First-principles data

When the barium cobalt zinc nitride Ba2CoZnN (P4/mmm, tetragonal) is calculated with r²SCAN, the density of states within about 0.2 eV of the Fermi level is 0.551 states/eV per atom, the shear modulus (Hill average) is 29.37 GPa, the Young's modulus (Hill average) is 75.28 GPa, the elastic constant C11 is 97.92 GPa, the elastic constant C12 is 22.65 GPa and the elastic constant C13 is 20.47 GPa.
When CaIn2Sb (P4/mmm) (at 3 GPa) is calculated with PBEsol, the density of states within about 0.2 eV of the Fermi level is 0.440 states/eV per atom.
When Zr2VS4Te2 (Cm) (+4.5% shear strain between [010] and [001]) is calculated with r2SCAN+D3(BJ), the density of states within about 0.2 eV of the Fermi level is 0.392 states/eV per atom, the spin polarisation near the Fermi level is 70.27 %, the largest spin moment on one atom is 1.534 μB, the energy relative to the unstrained cell is 4.185 meV/atom and the shear stress is 1.192 GPa.
We ran LDA on the lead rhodium fluoride PbRhF6 (R-3m, rhombohedral) (remark: doubtful: the smearing may have much effect on the result) and found that its density of states within about 0.2 eV of the Fermi level is 0.813 states/eV per atom, its spin polarisation near the Fermi level is -66.39 % and its largest spin moment on one atom is 0.496 μB.
We ran LAK on the platinum ruthenium nickel silicide Pt2RuNiSi4 (Pm, monoclinic) and found that its density of states within about 0.2 eV of the Fermi level is 0.330 states/eV per atom.
We ran PBEsol on intermetallic TaMoIr2Co4 (Cmmm, orthorhombic) (-0.75% [001] uniaxial strain) and found that its density of states within about 0.2 eV of the Fermi level is 0.805 states/eV per atom, its spin polarisation near the Fermi level is 9.13 %, its largest spin moment on one atom is 0.145 μB, its energy relative to the unstrained cell is 0.766 meV/atom and its uniaxial stress, positive in tension is -2.436 GPa.
When Cs3O4F (I4/mmm, tetragonal) is calculated with PBEsol, the density of states within about 0.2 eV of the Fermi level is 1.480 states/eV per atom.
We ran BEEF-vdW on Mn5Ni (Amm2) (+3% uniaxial strain along [010]) and found that its density of states within about 0.2 eV of the Fermi level is 1.366 states/eV per atom.
We ran r2SCAN+rVV10 on ordered Ga2Se2Te0.5S0.5 (C2/m, monoclinic) (in the Sb4Se4TeS lattice) and found that its density of states within about 0.2 eV of the Fermi level is 0.294 states/eV per atom.
When intermetallic IrAg7 (Fm-3m, cubic) (at 3 GPa) is calculated with PBEsol, the density of states within about 0.2 eV of the Fermi level is 0.416 states/eV per atom.
When intermetallic Mn2Fe2Pd3 (Imm2, orthorhombic) (shear strain of +6.75% between the [100] and [010] directions) is calculated with r²SCAN (remark: doubtful: it relaxed to a cell whose proportions differ from the given one's by over 8%), the density of states within about 0.2 eV of the Fermi level is 0.498 states/eV per atom, the spin polarisation near the Fermi level is -42.64 %, the largest spin moment on one atom is 3.961 μB, the energy relative to the unstrained cell is 20.05 meV/atom and the shear stress is 6.660 GPa.
When SrCo2SiGe (I4mm, tetragonal) is calculated with PBEsol+SOC, the density of states within about 0.2 eV of the Fermi level is 0.452 states/eV per atom.
When Rb2MnH4 (I4/mmm) (on the lattice of Rb2MgH4) is calculated with LDA, the density of states within about 0.2 eV of the Fermi level is 0.636 states/eV per atom, the spin polarisation near the Fermi level is -48.12 % and the largest spin moment on one atom is 3.664 μB.
When the nickel silicide Ni5Si (P-62m, hexagonal) is calculated with r²SCAN, the density of states within about 0.2 eV of the Fermi level is 1.194 states/eV per atom.
We ran r2SCAN+SOC on CoNi5 (C2/m) and found that its density of states within about 0.2 eV of the Fermi level is 0.982 states/eV per atom, its largest spin moment on one atom is 1.927 μB and its largest orbital moment on one atom, in size is 0.078 μB.
We ran r2SCAN+D3(BJ) on intermetallic Pd6Cd (R-3, rhombohedral) (in the Pd6In lattice) and found that its density of states within about 0.2 eV of the Fermi level is 1.006 states/eV per atom.
When the scandium hafnium zirconium nitride ScHfZr2N4 (P2/m, monoclinic) is calculated with PBEsol, the density of states within about 0.2 eV of the Fermi level is 0.271 states/eV per atom, the shear modulus (Hill average) is 171.4 GPa, the Young's modulus (Hill average) is 421.2 GPa, the Poisson's ratio (Hill average) is 0.229, the longitudinal speed of sound in a polycrystal is 7.650 km/s and the transverse speed of sound in a polycrystal is 4.536 km/s.
We ran BEEF-vdW on intermetallic Ti2Au3 (Cmcm, orthorhombic) and found that its density of states within about 0.2 eV of the Fermi level is 0.656 states/eV per atom, its spin polarisation near the Fermi level is 27.54 % and its largest spin moment on one atom is 0.669 μB.
We ran LDA on the rubidium silver nickel fluoride Rb2AgNiF6 (Fm-3m, cubic) and found that its density of states within about 0.2 eV of the Fermi level is 0.168 states/eV per atom, its spin polarisation near the Fermi level is 98.92 % and its largest spin moment on one atom is 0.935 μB.
We ran AM05 on intermetallic TaPt3 (I4/mmm, tetragonal) and found that its density of states within about 0.2 eV of the Fermi level is 0.342 states/eV per atom.
When intermetallic Ta3Pt2 (I4/mmm, tetragonal) is calculated with TM, the density of states within about 0.2 eV of the Fermi level is 0.715 states/eV per atom.
When intermetallic CoNi2Al3 (P4/mmm, tetragonal) (in the CoNi2Ga3 lattice) is calculated with r²SCAN, the density of states within about 0.2 eV of the Fermi level is 0.409 states/eV per atom, the shear modulus (Hill average) is 95.50 GPa, the Young's modulus (Hill average) is 241.1 GPa, the elastic constant C12 is 103.4 GPa, the elastic constant C13 is 137.4 GPa and the elastic constant C44 is 133.9 GPa.
When InGe2Te3 (Immm, orthorhombic) (-1.5% isotropic strain within the (001) plane) is calculated with HISS+SOC, the density of states within about 0.2 eV of the Fermi level is 0.245 states/eV per atom.
When the calcium manganese arsenide CaMnAs (P4/nmm, tetragonal) (at 4.5 GPa) is calculated with r²SCAN, the density of states within about 0.2 eV of the Fermi level is 0.364 states/eV per atom, the spin polarisation near the Fermi level is -83.67 % and the largest spin moment on one atom is 3.946 μB.